Compound  Symmetry  System  Functional  Remark  Net spin moment of the cell [μB]  Largest spin moment on one atom [μB]
tetragonal GeO2  -  Cu at the Ge position (CuGe), substituted fraction x = 1/8  PBEsol  doubtful: the moment doesn't fit the electron count, so bands are partly filled on this k-mesh  0.531  0.247
La2C2N4O  No. 15  P at the O position (PO), substituted fraction x = 1/6  MS0  -  1  0.309
AlIn2P3  No. 156  Mg at the In position (MgIn) (site 3 of 4), substituted fraction x = 1/16  PBEsol  doubtful: the moment doesn't fit the electron count, so bands are partly filled on this k-mesh  0.547  0.052
CrLi2NaO4  No. 121  neutral Li on the Cr site (LiCr), cell size N_atoms = 32  r2SCAN  doubtful: the moment doesn't fit the electron count, so bands are partly filled on this k-mesh  2.273  0.548
V3Ba2O9  No. 4  Se at the O position (Se_{O}) (site 9 of 9), substituted fraction x = 1/18  PBEsol  -  2  0.706
Zn4Mg2S5Se  No. 8  Ga at the Zn position (GaZn) (site 2 of 4), substituted fraction x = 1/12  r2SCAN  doubtful: the moment doesn't fit the electron count, so bands are partly filled on this k-mesh  0.750  0.201
Y3LaO6  No. 146  neutral vacancy on the Y sublattice (VY) (site 3 of 3), cell size N_atoms = 70  LDA  -  3  0.610
PtCoF6  No. 163  Cr at the Co position (CrCo), 25% Cr doping  AM05  -  11  2.635